We ran r²SCAN on cubic AsBaPt and found that its solar absorptivity of a planar surface is 57 %, its quasi-static Q_LSPR (−ε1/ε2) at 633 nm is 0.00, its R at 633 nm is 39 % and its visible light transmission (VLT) at 10 nm film thickness is 35 %. When Li2PtSn (F-43m) is calculated with r²SCAN, the solar absorptivity of a planar surface is 22 %, the quasi-static Q_LSPR (−ε1/ε2) at 633 nm is 4.20, the R at 633 nm is 88 %, the visible light transmission (VLT) at 10 nm film thickness is 67 %, the reflectance difference between polarizations at 633 nm is 0 points and the average interband ε2 from 800 to 2500 nm is 16.4. When Pd2AlGe (Fm-3m) is calculated with r²SCAN, the solar absorptivity of a planar surface is 34 %, the quasi-static Q_LSPR (−ε1/ε2) at 633 nm is 0.50, the R at 633 nm is 65 %, the visible light transmission (VLT) at 10 nm film thickness is 26 %, the reflectance difference between polarizations at 633 nm is 0 points and the second-highest principal plasma energy divided by the highest is 1. When ditantalum silicide (I4/mcm) is calculated with r2SCAN+rVV10, the solar absorptivity of a planar surface is 45 %, the quasi-static Q_LSPR (−ε1/ε2) at 633 nm is 0.00, the R at 633 nm is 50 %, the visible light transmission (VLT) at 10 nm film thickness is 20 %, the reflectance difference between polarizations at 633 nm is 12 points and the second-highest principal plasma energy divided by the highest is 0.79. When PbTa₂Te₄ (R3̄m) is calculated with r2SCAN+rVV10, the solar absorptivity of a planar surface is 60 %, the quasi-static Q_LSPR (−ε1/ε2) at 633 nm is 0.00, the R at 633 nm is 34 % and the reflectance difference between polarizations at 633 nm is 7 points. We ran r²SCAN on CaCdPb₂ (P4/mmm) and found that its solar absorptivity of a planar surface is 21 %, its quasi-static Q_LSPR (−ε1/ε2) at 633 nm is 1.49, its R at 633 nm is 79 %, its visible light transmission (VLT) at 10 nm film thickness is 30 % and its reflectance difference between polarizations at 633 nm is 6 points. When pyrite-type palladium diarsenide is calculated with r²SCAN, the solar absorptivity of a planar surface is 42 %, the quasi-static Q_LSPR (−ε1/ε2) at 532 nm is 0.00, the R at 532 nm is 59 %, the visible light transmission (VLT) at 10 nm film thickness is 13 % and the reflectance difference between polarizations at 532 nm is 0 points. We ran r²SCAN on CCl₂Zr₂ (P3̄m1) and found that its solar absorptivity of a planar surface is 51 %, its quasi-static Q_LSPR (−ε1/ε2) at 633 nm is 0.00, its R at 633 nm is 54 % and its visible light transmission (VLT) at 10 nm film thickness is 79 %. We ran r²SCAN on CaZn (Cmcm) and found that its solar absorptivity of a planar surface is 25 %, its quasi-static Q_LSPR (−ε1/ε2) at 555 nm is 1.45, its R at 555 nm is 71 %, its visible light transmission (VLT) at 10 nm film thickness is 48 %, its reflectance difference between polarizations at 555 nm is 17 points and its second-highest principal plasma energy divided by the highest is 0.81. When CaHgNa₂ (P4mm) is calculated with r2SCAN+rVV10, the solar absorptivity of a planar surface is 18 %, the quasi-static Q_LSPR (−ε1/ε2) at 555 nm is 2.77, the R at 555 nm is 80 %, the visible light transmission (VLT) at 10 nm film thickness is 64 %, the reflectance difference between polarizations at 555 nm is 6 points and the second-highest principal plasma energy divided by the highest is 0.91. We ran r2SCAN+rVV10 on KLu₂Te₆ (P4mm) and found that its solar absorptivity of a planar surface is 44 %, its quasi-static Q_LSPR (−ε1/ε2) at 633 nm is 0.51, its R at 633 nm is 61 %, its visible light transmission (VLT) at 10 nm film thickness is 77 % and its reflectance difference between polarizations at 633 nm is 51 points. When Bi₂CdSr (I4/mmm) is calculated with r²SCAN, the solar absorptivity of a planar surface is 49 %, the quasi-static Q_LSPR (−ε1/ε2) at 250 nm is 0.88, the R at 250 nm is 59 %, the visible light transmission (VLT) at 10 nm film thickness is 25 % and the reflectance difference between polarizations at 250 nm is 7 points.